Computed values

crystal & symmetry & functional & result \\
\hline
Mg3Ag2Al & P4/mmm & r2SCAN meta-GGA & average net Bader charge per Mg atom 1.55 e; average net Bader charge per Ag atom -1.62 e; average net Bader charge per Al atom -1.40 e \\
La$_2$RuPd & #38 & r2SCAN meta-GGA & average net Bader charge per La atom 1.19 e; average net Bader charge per Ru atom -1.17 e; average net Bader charge per Pd atom -1.22 e \\
Sc$_3$PdAu$_2$ & #123 & r2SCAN meta-GGA & average net Bader charge per Sc atom 1.64 e; average net Bader charge per Pd atom -1.61 e; average net Bader charge per Au atom -1.66 e \\
RbTlGa$_2$I$_4$ & #10 & r2SCAN+rVV10 & average net Bader charge per Rb atom 0.80 e; average net Bader charge per Tl atom 0.58 e; average net Bader charge per Ga atom 0.57 e; average net Bader charge per I atom -0.63 e \\
La$_2$Ni$_4$ZnGe$_3$ & #115 & r2SCAN meta-GGA & average net Bader charge per La atom 1.53 e; average net Bader charge per Ni atom -0.44 e; average net Bader charge per Zn atom 0.04 e; average net Bader charge per Ge atom -0.45 e \\
Sc4Ru3Ga & R-3m & r2SCAN meta-GGA & average net Bader charge per Sc atom 1.48 e; average net Bader charge per Ru atom -1.63 e; average net Bader charge per Ga atom -1.04 e \\
Sc2ZrGa4 & I4/mmm & r2SCAN meta-GGA & average net Bader charge per Sc atom 1.40 e; average net Bader charge per Zr atom 1.33 e; average net Bader charge per Ga atom -1.03 e \\
Se$_2$Cl$_2$ & #14 & r2SCAN+rVV10 & average net Bader charge per Se atom 0.36 e; average net Bader charge per Cl atom -0.36 e \\
La$_3$Mg$_2$Zn & #65 & r2SCAN meta-GGA & average net Bader charge per La atom 0.78 e; average net Bader charge per Mg atom -0.49 e; average net Bader charge per Zn atom -1.36 e \\
Ag$_2$CdSnS$_4$ & #6 & r2SCAN+rVV10 & average net Bader charge per Ag atom 0.43 e; average net Bader charge per Cd atom 0.92 e; average net Bader charge per Sn atom 1.55 e; average net Bader charge per S atom -0.83 e \\
BaW$_6$O$_{18}$ & #183 & r2SCAN+U & average net Bader charge per Ba atom 1.77 e; average net Bader charge per W atom 3.18 e; average net Bader charge per O atom -1.16 e \\
CuAu$_2$Ga$_2$ & #36 & r2SCAN meta-GGA & average net Bader charge per Cu atom 0.18 e; average net Bader charge per Au atom -0.68 e; average net Bader charge per Ga atom 0.60 e \\
CaLaSn4 & Cmcm & r2SCAN meta-GGA & average net Bader charge per Ca atom 1.35 e; average net Bader charge per La atom 1.36 e; average net Bader charge per Sn atom -0.68 e \\
Ba$_2$Cu$_{12}$Zn$_5$ & #166 & r2SCAN meta-GGA & average net Bader charge per Ba atom 1.17 e; average net Bader charge per Cu atom -0.22 e; average net Bader charge per Zn atom 0.07 e \\
Rb$_2$Au$_2$SeS & #38 & r2SCAN+rVV10 & average net Bader charge per Rb atom 0.81 e; average net Bader charge per Au atom -0.12 e; average net Bader charge per Se atom -0.64 e; average net Bader charge per S atom -0.75 e \\
LaMg$_4$Ag & #189 & r2SCAN meta-GGA & average net Bader charge per La atom 1.07 e; average net Bader charge per Mg atom 0.47 e; average net Bader charge per Ag atom -2.95 e \\
ordered spinel LiFe$_5$O$_8$ & - & r2SCAN+U & average net Bader charge per Li atom 0.90 e; average net Bader charge per Fe atom 1.88 e; average net Bader charge per O atom -1.29 e \\
La$_4$AsP$_2$S & #74 & r2SCAN+rVV10 & average net Bader charge per La atom 1.68 e; average net Bader charge per As atom -1.70 e; average net Bader charge per P atom -1.78 e; average net Bader charge per S atom -1.45 e \\
Y$_2$Au$_4$Zn$_3$In & #115 & r2SCAN meta-GGA & average net Bader charge per Y atom 1.83 e; average net Bader charge per Au atom -1.13 e; average net Bader charge per Zn atom 0.17 e; average net Bader charge per In atom 0.38 e \\
PbSbF$_7$ & #2 & r2SCAN+rVV10 & average net Bader charge per Pb atom 1.67 e; average net Bader charge per Sb atom 3.41 e; average net Bader charge per F atom -0.73 e \\
Y2Ru5AlSi2 & P4/mbm & r2SCAN meta-GGA & average net Bader charge per Y atom 1.66 e; average net Bader charge per Ru atom -1.17 e; average net Bader charge per Al atom 1.49 e; average net Bader charge per Si atom 0.52 e \\
Li$_7$Pb$_2$ & #164 & r2SCAN meta-GGA & average net Bader charge per Li atom 0.85 e; average net Bader charge per Pb atom -2.96 e \\
Ba$_6$Zn$_2$Ga & #69 & r2SCAN+rVV10 & average net Bader charge per Ba atom 0.78 e; average net Bader charge per Zn atom -1.47 e; average net Bader charge per Ga atom -1.74 e \\
GdLa4Se5 & R-3m & r2SCAN+rVV10 & average net Bader charge per La atom 1.52 e; average net Bader charge per Gd atom 1.60 e; average net Bader charge per Se atom -1.54 e \\